{"formula": "Cs3H2Br", "sg": "P-3m1", "xc": "r²SCAN+rVV10", "average volume per atom [Å³ per atom]": 36.2}